Computed values

Ta$_2$V$_3$Si in P6$_3$/mmc / GGA-PBE / net moment 0.0 μB per atom
NbMnP in Pnma, -2% axial strain in the [010] direction / GGA-PBE / volume 13 Å³ per atom